Ti2ZnAl3 (P63/mmc) | r2SCAN | formation energy: -0.40 eV atom⁻¹
Y5BSe4 (I4/m), point defect Sc_Y (next to 2 B and 4 Se), 1 of 15 replaced | r2SCAN | cell parameter a: 9.005 Å | c: 5.680 Å | average distance from the dopant site to its 6 nearest neighbors: 2.800 Å | ΔV_atom/V_atom: -0.997 %
NaCu4Se2S2 (P3m1) | PBEsol | formation energy: -0.34 eV atom⁻¹
Ca2N (R-3m), point defect O_N, 1 of 16 replaced | HSE12 | DOS within ~0.4 eV of EF: 0.210 states/eV per atom
HfTiS2Se2 (P3m1), point defect Te_S (site 2 of 4), 1 of 12 replaced | GAM (remark: doubtful: it includes the strain energy of another functional's geometry) | energy of substitution: 1.35 eV
Sc2In2AlN5 (R-3m), point defect Ti_Sc, 1 of 8 replaced | PBEsol | calculated maximum gap around the Fermi energy: 1.129 eV | calculated ε(lowest unoccupied) − ε(highest occupied): 0.000 eV
Ti2V2C3 (C2/m) | r2SCAN | DOS within ~0.4 eV of EF: 0.410 states/eV per atom
BeZnTe2 (Pna21), (010) face, 16.5 Å thick film | PBEsol+U (remark: doubtful: it includes the strain energy of another functional's geometry) | surface energy per unit area: 0.38 J/m2
SrCaCu2P2 (P-3m1), (11-20) face, 8.0 Å thick film | r2SCAN | ionization potential (IP): 3.45 eV
Co5Pd (P-3m1) | MEAM (force field) | mean atomic volume: 11.8 Å³/atom
SmNi2Si2 (I4/mmm) | PBEsol | DOS within ~0.2 eV of EF: 2.388 states/eV per atom | degree of spin polarisation around EF: 67.39 % | largest local spin magnetic moment μ_spin: 5.432 Bohr magnetons
Ca3Mg3In2 (P-62m) | r2SCAN+rVV10 | DOS within ~0.4 eV of EF: 0.581 states/eV per atom